Calculations on the etch step *AlCl2 + HCl(g) → *AlCl2-Cl + H (on 1 O) (HCl splitting its H-Cl bond; once the site has reacted with 2 HCl) on adsorbate-free amorphous Al2O3 (at a site with one Al that starts bonded to O at 1.84, O at 1.87, O at 1.90, Cl at 2.12 and Cl at 2.39 Å, 1.11 nm² cell) with RPBE//r²SCAN+rVV10 (remark: not checked against measurements; a barrierless path may exist; a higher saddle may lie on the way; a lower path may exist; one patch of a glass that a learned potential made) yield an activation barrier (from the adsorbed state) of 0.58 eV, a transition-state energy (relative to the separated reactants) of 0.20 eV and a reverse barrier of 0.95 eV.
With HSE06-D3(BJ)//r²SCAN+rVV10, we obtain for the etch step (*O)3Si(OCH3) + HCl(g) → (*O)3SiCl + CH3OH(g) (HCl replacing OCH3) on α-cristobalite SiO2(101) with 4.9 OCH3 per nm² (cell area 1.63 nm²) (remark: r2SCAN+rVV10 missed its lab check on barriers) an activation barrier (from the adsorbed state) of 1.33 eV, a transition-state energy (relative to the separated reactants) of 1.00 eV, a reverse barrier (from the adsorbed products) of 1.11 eV and an overall barrier (largest rise from any state to a later one, desorption included) of 1.33 eV.
Calculations on the etch step (*Ge)(*GeH)GeI2 + HI(g) → (*Ge)GeI3 + *GeH2 (HI breaking the Ge-Ge chain bond; once the site has reacted with 1 HI) on Ge(110), with one H on each top Ge atom (1.36 nm² cell) with r²SCAN+rVV10 (remark: this method missed its lab check on barriers; a higher saddle may lie on the way; a lower path may exist; other bonds change too; the saddle covers only a later part of the step) yield an activation barrier (from the adsorbed state) of 0.97 eV, a transition-state energy (relative to the separated reactants) of 0.71 eV and an overall barrier (largest rise from any state to a later one) of 0.97 eV.
Calculations on the etch step (*N)2(*NH)SiCl + HCl(g) + H2O(g) → (*N)(*NH)SiCl2 + *NH + H2O(g) (HCl breaking the Si-N back bond (to *N), with H2O as the proton's relay) on (0001)-oriented β-Si3N4 covered by NH2 and NH species at respective areal densities of 6.0 and 6.0 per nm² (cell area 1.50 nm²) with RPBE//r²SCAN+rVV10 (remark: r2SCAN+rVV10 missed its lab check on barriers; a higher saddle may lie on the way; a proton is already shared or passed in the adsorbed state) yield an activation barrier (from the adsorbed state) of 3.32 eV.
Calculations on the reaction Cl* + H* → HCl(g) (recombinative desorption) at two bonded surface atoms (Al-Cl and N-H) on (11-20)-oriented AlN surface, otherwise free of adsorbates (cell area 1.07 nm²) with HSE06-D3(BJ)//r²SCAN+rVV10 (remark: r2SCAN+rVV10 missed its lab check on barriers; a lower path may exist; no saddle was found) yield an activation barrier of 2.71 eV.
Calculations on the reaction O-H* + O-Ti(NMe2)3* → (O)2Ti(NMe2)2* + HNMe2 (later ligand exchange; following O-H* + Ti(NMe2)4 → O-Ti(NMe2)3* + HNMe2; the grafted Ti is bonded to one O of the surface) on (OH + H)/Si(100)-(2×1) at one pair per dimer with all OH along the same edge of the row (cell area 1.18 nm²) with rev-vdW-DF2//r²SCAN+rVV10 (remark: r2SCAN+rVV10 missed its lab check on barriers; may be largely strain; the saddle covers only part of the step) yield an activation barrier of 0.22 eV, a reverse barrier (from the adsorbed products) of 0.67 eV and an overall barrier (largest rise from any state to a later one, desorption included) of 0.44 eV.
With r²SCAN+rVV10, we obtain for the etch step *PdCl + *Cl → PdCl2(g) (the Pd is an adatom, and takes Cl from the terrace) on Pd(111) with a terrace Cl density of 3.8 per nm² (1.05 nm² supercell) (remark: not checked against measurements; r2SCAN+rVV10's magnetism here may be an artefact; the saddle may be that of another motion) an activation barrier of 0.05 eV and a reverse barrier (from the adsorbed products) of 0.51 eV.
Calculations on the etch step (*Si)GeCl3 → *SiCl + GeCl2(g) (GeCl2 leaving; once the site has reacted with 2 Cl2) on Si0.5Ge0.5(100)(2×1) with two Cl per dimer (one on each atom) (at the Ge that starts bonded to Cl at 2.18, Cl at 2.18, Cl at 2.20, Cl at 2.77 and Si at 2.53 Å, whose 2.18 Å bond breaks, whose 2.53 Å bond breaks, 1.22 nm² cell) with HSE06-D3(BJ)//r²SCAN+rVV10 with a ωB97M-V cluster correction (remark: r2SCAN+rVV10 missed its lab check on barriers; a lower path may exist; includes the strain of a crowded layer; one random arrangement of the alloy) yield an activation barrier of 0.45 eV.
Calculations on the reaction SiH2Cl2(g) + NH2* → NH(SiH2Cl)* + HCl(g) (exchange with a surface group; the molecule's Si atom gives one of its own H atoms to the leaving group, and takes the surface's) at a surface Ga atom on otherwise hydrogen-covered GaN(0001) surface (H adatoms at 0.75 per surface atom, one of them on an adjacent Ga, 1.05 nm² cell) with ωB97M-V//r²SCAN+rVV10 (remark: not checked against measurements; a barrierless path may exist; a higher saddle may lie on the way; other bonds change too; the products lie above the transition state; the saddle covers only a later part of the step; the surface rearranged as it relaxed) yield an activation barrier (from the start of the path) of 1.78 eV and a transition-state energy (relative to the separated reactants) of -0.48 eV.
Calculations on the etch step *Y + *OH + HCl(g) → *Y-Cl + H2O(g) (HCl turning OH into H2O; once the site has reacted with 1 HCl) on bare bixbyite Y2O3(111) (1.94 nm² cell) with HSE06-D3(BJ)//r²SCAN+rVV10 (remark: not checked against measurements) yield an activation barrier (from the adsorbed state) of 0.47 eV, a transition-state energy (relative to the separated reactants) of 0.08 eV, a reverse barrier (from the adsorbed products) of 1.21 eV and an overall barrier (largest rise from any state to a later one, desorption included) of 0.60 eV.
Calculations on the ligand transfer O* + TiF4 → O-TiF3* + F*, which hands F to a top Zr atom (originally bonded to 6 O) on ZrO2(-111) (monoclinic phase, bare surface) (1.33 nm² supercell) with RPBE//r²SCAN+rVV10 (remark: not checked against measurements) yield an activation barrier (from the adsorbed state) of 0.10 eV, a transition-state energy (relative to the separated reactants) of -0.77 eV, a reverse barrier of 0.15 eV and an overall barrier (largest rise from any state to a later one) of 0.10 eV.
With r²SCAN+rVV10, we obtain for the reaction W(CO)6 → W(CO)5* + CO* (dissociative adsorption) on bare Pt(111) (1.07 nm² cell) (remark: this method missed its lab check on barriers; its electronic state is in doubt) an activation barrier (from the adsorbed state) of 0.07 eV, a transition-state energy (relative to the separated reactants) of -2.72 eV and a reverse barrier of 1.10 eV.
With HSE06-D3(BJ)//r²SCAN+rVV10, we obtain for the reaction AsH3(g) + Cl* → AsH2* + HCl(g) (exchange with a surface group; the molecule's H atom bonds to the surface group's Cl atom, and the rest of the molecule stays on the surface) at a surface Ga atom on otherwise clean GaAs(001)-c(4×4)α (a neighbouring As bears H, the dimer is the middle one of its block, 1.28 nm² cell) (remark: not checked against measurements; a lower path may exist; the barrier may be largely the molecule's release from another site) an activation barrier (from the adsorbed state) of 1.58 eV, a transition-state energy (relative to the separated reactants) of 0.75 eV and a reverse barrier (from the adsorbed products) of 0.26 eV.
Calculations on the etch step CCl4(g) → CCl (on 3 Ta) + 3 Cl (each on 3 Ta) (CCl4 breaking its C-Cl bond) on unpassivated θ-TaN(0001) terminated by Ta (0.89 nm² supercell) with r²SCAN+rVV10 (remark: not checked against measurements; no saddle was found; the surface is metastable, as it has a lower form) yield an activation barrier (from the start of the path) of 0.00 eV.
Calculations on the ligand transfer F* + SiBr4 → Br* + SiFBr3, which hands Br to a top Zr atom (originally bonded to 6 F) on β-ZrF4(-111) (1.80 nm² cell) with rev-vdW-DF2//r²SCAN+rVV10 (remark: r2SCAN+rVV10 missed its lab check on barriers) yield an activation barrier (from the adsorbed state) of 0.93 eV, a transition-state energy (relative to the separated reactants) of 0.54 eV, a reverse barrier (from the adsorbed products) of 1.13 eV and an overall barrier (largest rise from any state to a later one, desorption included) of 0.93 eV.
Calculations on the reaction C3H8(g) → CH(CH3)2* + H* (dissociative adsorption; CH(CH3)2 goes to the In adatom and H to the In rest atom) at an adatom and the nearest rest atom (bare In and bare In) on clean In-adatom InN(0001)-(2×2) surface (1.30 nm² supercell) with RPBE//r²SCAN+rVV10 (remark: r2SCAN+rVV10 missed its lab check on barriers; its electronic state is in doubt; the path was followed in a higher electronic state; the surface has already gained unpaired spins) yield an activation barrier (from the adsorbed state) of 1.79 eV and an overall barrier (largest rise from any state to a later one) of 2.03 eV.
Calculations on the reaction Si-C + HCl → Si-Cl + H-C of one molecule with one Si-C bond in non-crystalline SiCN hydrogenated to 21 at.% H (cell formula Si46N32C26H28) (bond with min. ETS among those tested) with rev-vdW-DF2 on r²SCAN+rVV10 geometries (remark: barely checked against measurements; the glass is a bond-switching model; this glass's gap and easiest reactions may be those of defects; probably about 0.2 eV too low, to judge by coupled cluster on molecules; the molecule may have easier ways to react) yield an activation barrier (from the molecule's lowest state beside the bond) of 1.04 eV.
Calculations on the ligand transfer F* + TiCl4 → Cl* + TiFCl3, which hands Cl to a top Al atom (originally bonded to 5 F; already with 1 Cl in place of as many F) on surface site with coordination number 5 on α-AlF3(01-12) (1.92 nm² supercell) with RPBE//r²SCAN+rVV10 (remark: r2SCAN+rVV10 missed its lab check on barriers; no saddle was found; other bonds change too; the barrier may be largely the molecule's release from another site; the ligand ends on another atom) yield an activation barrier (from the adsorbed state) of 0.10 eV.
With PBE0-D3(BJ) on r²SCAN+rVV10 geometries, we obtain for the reaction Ge-O + HCl → Ge-Cl + H-O of one molecule with one Ge-O bond in non-crystalline GeO2 (bond with min. ETS among those tested) (remark: barely checked against measurements; a learned potential made the glass; probably about 0.2 eV too low, to judge by coupled cluster on molecules; a higher saddle may lie on the way) an activation barrier (from the molecule's lowest state beside the bond) of 0.56 eV.